Task: estimate the DD-r2SCAN result for interstitial Hf in monoclinic HfO2 in P21/c (in its lowest form at each charge) (remark: a doubtful state; not checked against measurements).
Answer: transition level above valence band (+4/+3) 3.67 eV, pressure coefficient of the transition level's height above the valence band (+4/+3) -9 meV/GPa and pressure coefficient of the transition level's depth below the conduction band (+4/+3) 17 meV/GPa

Q: What does r2SCAN+rVV10 with HSE06 band edges give for Fᵢ in rhombohedral molybdenum disulfide (remark: a lower state may be missing)?
A: The transition level above valence band (+1/-1) is 0.27 eV and the transition level below conduction band (+1/-1) is 1.15 eV.

Q: What does r2SCAN give for the (N_O + Cl_O) complex in monoclinic gallium oxide (minimum-energy configuration at every charge state) (remark: its two charges lie on unlike sites or axes; not checked against measurements)?
A: The transition level above valence band (+1/0) is 1.09 eV, the pressure coefficient of the transition level's height above the valence band (+1/0) is 4 meV/GPa and the pressure coefficient of the transition level's depth below the conduction band (+1/0) is 41 meV/GPa.

Q: What does HSE06 give for Cr on Mo's site in 2H-MoSe2 in P63/mmc (remark: less sure for a partly filled d or f shell; this method missed its lab check)?
A: The transition level above valence band (0/-1) is 0.88 eV and the transition level below conduction band (0/-1) is 0.53 eV.

Q: What does HSE06 give for Hᵢ in cubic boron arsenide in F-43m (remark: not checked against measurements)?
A: The transition level above valence band (+1/0) is 0.70 eV, the transition level below conduction band (+1/0) is 1.13 eV, the transition level above valence band (0/-1) is 0.97 eV and the transition level below conduction band (0/-1) is 0.86 eV.

Q: What does HSE06 give for Ru_Al in sapphire (alumina) (minimum-energy configuration at every charge state) (remark: not checked against measurements)?
A: The transition level above valence band (+1/0) is 2.71 eV, the pressure coefficient of the transition level's height above the valence band (+1/0) is 2 meV/GPa and the pressure coefficient of the transition level's depth below the conduction band (+1/0) is 49 meV/GPa.

Task: estimate the HSE06 + a hydrogenic model with r2SCAN's band mass result for Alᵢ in FeSi-type ruthenium monosilicide (remark: an unsure finite-size correction; a lower state may be missing; spin-orbit coupling matters here, and is left out; a less sure level; a level near a band edge may be too shallow; this method missed its lab check).
Answer: transition level above valence band (+1/0) 0.74 eV and transition level below conduction band (+1/0) 0.01 eV

Q: What does DD-RSH-CAM + a hydrogenic model with r2SCAN's band mass give for P_Sn in tetragonal tin monoxide (remark: an unsure finite-size correction; the host's gap may be too wide; this method missed its lab check)?
A: The transition level above valence band (+1/0) is 0.49 eV and the transition level below conduction band (+1/0) is 0.01 eV.

Q: What does r2SCAN+rVV10 on r2SCAN geometries give for an additional Ga atom in phosphosilicate glass (PSG) containing one P atom for every eight Si atoms (cell average, taking the minimum-energy configuration from each cell) (remark: not checked against measurements; the glass is a bond-switching model)?
A: The transition level above valence band (+3/+1) is 0.67 eV and the transition level above valence band (+1/0) is 4.52 eV.

Task: estimate the r2SCAN with HSE06 band edges result for Znᵢ in boron nitride in F-43m (remark: a lower state may be missing; the guest may have taken a host atom's site; not converged with the cell's size; the host's gap may be too narrow).
Answer: transition level above valence band (0/-1) 4.28 eV, transition level below conduction band (0/-1) 1.51 eV, transition level above valence band (-1/-2) 5.15 eV and transition level below conduction band (-1/-2) 0.64 eV

Task: estimate the DD-r2SCAN result for Cᵢ in α-quartz silica (spin magnetic moments of 1 and 0 μB in charge states -1 and -2, respectively).
Answer: transition level above valence band (-1/-2) 8.80 eV and transition level below conduction band (-1/-2) 1.78 eV

Q: What does G₀W₀@r2SCAN + r2SCAN relaxation energies give for Sn on Y's site in orthorhombic YF3 in Pnma (remark: the carriers may be the host's own; a charge may not be stable; the host's gap may be too narrow; not converged with the cell's size; not checked against measurements)?
A: The transition level above valence band (-1/-2) is 10.81 eV and the transition level above valence band (-2/-3) is 10.67 eV.

Q: What does HISS give for the (Vac_Si + Al_Si) complex in silicon (spin magnetic moments of 2 and 1 μB in charge states -1 and -2, respectively) (remark: the spin is unsure; it has rearranged away from the named sites; this method missed its lab check)?
A: The transition level above valence band (-1/-2) is 1.20 eV and the transition level below conduction band (-1/-2) is 0.22 eV.

Q: What does DD-PBE0 on r2SCAN geometries give for Al_i in amorphous MgAl₂O₄ (cell average, taking the minimum-energy configuration from each cell) (remark: not checked against measurements; a learned potential made the glass; a charge between them is left out, as it didn't stay on the guest)?
A: The transition level above valence band (+3/+1) is 5.27 eV.

Q: What does HSE06 give for Cu on Ge's site in alpha-GeSe in Pnma (remark: may be too deep; less sure for a partly filled d or f shell; this method missed its lab check)?
A: The transition level above valence band (0/-1) is 0.06 eV and the transition level below conduction band (0/-1) is 1.31 eV.

Q: What does HSE06 give for the (Vac_Zn + Al_Zn) complex in zinc oxide (minimum-energy configuration at every charge state) (remark: its two charges lie on unlike sites or axes; not checked against measurements)?
A: The transition level above valence band (+1/0) is 0.43 eV, the pressure coefficient of the transition level's height above the valence band (+1/0) is -18 meV/GPa and the pressure coefficient of the transition level's depth below the conduction band (+1/0) is 34 meV/GPa.

Task: estimate the r2SCAN+rVV10 result for substitutional defect Mn_Zr in an unsupported 1T-ZrS₂ sheet one monolayer thick (remark: the carrier is lower when delocalised; one charge is never the lowest in HSE06 (negative U); such values missed their lab check).
Answer: transition level above valence band (+2/+1) 0.32 eV, transition level below conduction band (+2/+1) 1.22 eV, transition level relative to the vacuum level (+2/+1) -6.48 eV, transition level above valence band (+1/0) -0.84 eV, transition level below conduction band (+1/0) 2.37 eV and transition level relative to the vacuum level (+1/0) -7.64 eV

Task: estimate the HSE06 result for Alᵢ in t-zirconia (remark: a lower state may be missing; the host's gap may be too narrow; this method missed its lab check).
Answer: transition level above valence band (+3/+1) 5.04 eV and transition level below conduction band (+3/+1) 0.69 eV

Q: What does DD-RSH-CAM give for Ba_Ga in gallium arsenide (remark: spin-orbit coupling matters here, and is left out; this method missed its lab check)?
A: The transition level above valence band (0/-1) is 0.69 eV and the transition level below conduction band (0/-1) is 0.89 eV.

Q: What does r2SCAN give for an extra Mo atom in amorphous Si2N2O (mean over cells' lowest sites) (remark: not checked against measurements; a learned potential made the glass; the guest binds to a flaw of the glass in some cells; inside a band)?
A: The transition level above valence band (+3/+2) is -0.36 eV.

Task: estimate the r2SCAN with HSE06 band edges result for interstitial Ta in α-Si3N4 in P31c (remark: a lower state may be missing; spin-orbit coupling matters here, and is left out; less sure for a partly filled d or f shell; the carriers may be the host's own; a charge may not be stable; the host's gap may be too narrow).
Answer: transition level above valence band (-2/-3) 5.65 eV and transition level below conduction band (-2/-3) 0.49 eV

Q: What does HSE06 + a hydrogenic model with r2SCAN's band mass give for Ge_In in indium nitride (remark: an unsure finite-size correction; this method missed its lab check)?
A: The transition level above valence band (+1/0) is 0.68 eV and the transition level below conduction band (+1/0) is 0.00 eV.

Q: What does r2SCAN give for Al_C in diamond (carbon) (minimum-energy configuration at every charge state) (remark: one charge would lose its carrier to a band)?
A: The transition level above valence band (+1/0) is -0.22 eV, the pressure coefficient of the transition level's height above the valence band (+1/0) is 0 meV/GPa and the pressure coefficient of the transition level's depth below the conduction band (+1/0) is 5 meV/GPa.

Task: estimate the dielectric-dependent range-separated hybrid r2SCAN result for CO on P's site in free-standing monolayer phosphorene (remark: depends on the cell's size; a charge is only barely stable; such values missed their lab check).
Answer: transition level above valence band (+1/0) 0.04 eV, transition level below conduction band (+1/0) 2.11 eV and transition level relative to the vacuum level (+1/0) -5.72 eV

Task: estimate the r2SCAN+rVV10 with HSE06 band edges + a hydrogenic model with r2SCAN's band mass result for P_Te in α-arsenic telluride (Wyckoff position 4i, 3-fold coordinated by As, average bond length 2.80 Å) (remark: spin-orbit coupling matters here, and is left out; not converged with the cell's size; this method missed its lab check).
Answer: transition level above valence band (0/-1) 0.00 eV and transition level below conduction band (0/-1) 0.76 eV

Q: What does r2SCAN+rVV10 give for O on Se's site beside a vacancy of Se across the layer in free-standing monolayer 2H-WSe₂ (remark: such values missed their lab check)?
A: The transition level above valence band (0/-1) is 1.54 eV, the transition level below conduction band (0/-1) is 0.16 eV and the transition level relative to the vacuum level (0/-1) is -3.81 eV.

Q: What does r2SCAN with HSE06 band edges give for Ag_Ta in B-tantalum pentoxide in C2/c (remark: less sure for a partly filled d or f shell; the host's gap is unsure)?
A: The transition level above valence band (+3/0) is 1.26 eV, the transition level below conduction band (+3/0) is 3.48 eV, the transition level above valence band (0/-1) is 1.28 eV, the transition level below conduction band (0/-1) is 3.46 eV, the transition level above valence band (-1/-2) is 1.56 eV and the transition level below conduction band (-1/-2) is 3.18 eV.

Q: What does HSE06 give for the (Vac_As + C_As) complex in aluminum arsenide (minimum-energy configuration at every charge state) (remark: not checked against measurements)?
A: The transition level above valence band (+2/0) is 0.62 eV, the pressure coefficient of the transition level's height above the valence band (+2/0) is -90 meV/GPa and the pressure coefficient of the transition level's depth below the conduction band (+2/0) is 68 meV/GPa.

Task: estimate the r2SCAN result for O_i in a-In-Zn-O (In:Zn = 1:3) (at a site where it rests at charge 0 as a peroxide ion, with O bonded to Zn at 1.94 Å, Zn at 2.08 Å, Zn at 2.15 Å, and O bonded to Zn at 1.99 Å, Zn at 2.14 Å, Zn at 2.29 Å) (remark: a learned potential made the glass; not checked against measurements, and a related check on crystals missed; one site in one model; includes a lasting rearrangement of the glass).
Answer: transition level above valence band (0/-2) 0.57 eV

Q: What does DD-r2SCAN give for Al on Mg's site next to interstitial H in MgO in Fm-3m (in its lowest form at each charge) (remark: the pair may not be bound; not checked against measurements)?
A: The transition level above valence band (+2/0) is 5.52 eV, the pressure coefficient of the transition level's height above the valence band (+2/0) is 13 meV/GPa and the pressure coefficient of the transition level's depth below the conduction band (+2/0) is 52 meV/GPa.

Q: What does rev-vdW-DF2 give for Mo on Pt's site in free-standing monolayer 1T-PtSe2 (remark: such values missed their lab check)?
A: The transition level above valence band (+1/0) is 0.46 eV, the transition level below conduction band (+1/0) is 0.84 eV, the transition level relative to the vacuum level (+1/0) is -5.40 eV, the transition level above valence band (0/-1) is 1.24 eV, the transition level below conduction band (0/-1) is 0.07 eV and the transition level relative to the vacuum level (0/-1) is -4.62 eV.

Task: estimate the DD-RSH-CAM result for Pᵢ in zinc selenide (remark: a lower state may be missing; a charge may not be stable; this method missed its lab check).
Answer: transition level above valence band (+1/0) 1.73 eV, transition level below conduction band (+1/0) 1.36 eV, transition level above valence band (0/-1) 1.82 eV and transition level below conduction band (0/-1) 1.27 eV